DFT results

We ran HISS on a (101) slab of Mn2NiAl3 in P4/mmm (8.0 Å film) and found that its net magnetic moment is 1.29 μB/atom.

We ran DFT-LDA on a 2D sheet of Li2OsCl6 in R-3 (2 layers) and found that its net magnetic moment is 0.22 μB/atom.

When MnRhCoSi in F-43m is calculated with DFT (PBEsol), the net magnetic moment is 1.25 μB/atom.

When FeCo3Ni2 in C2/m is calculated with DFT (PBEsol), the net magnetic moment is 1.44 μB/atom.

We ran r2SCAN+rVV10 on a (10-11) slab of Co2PdNi2 in R-3m (8.8 Å film) and found that its net magnetic moment is 1.14 μB/atom.

When Hf6MnAsP in P-6 is calculated with HSE06 hybrid DFT, the net magnetic moment is 0.32 μB/atom.

When the (010) surface of RhNiCu2 in C2/m (3.8 Å film) is calculated with DFT (PBEsol), the net magnetic moment is 0.31 μB/atom.

When Eu2Ca4Sn3Pb5 in C2 is calculated with r2SCAN meta-GGA, the net magnetic moment is 1.00 μB/atom.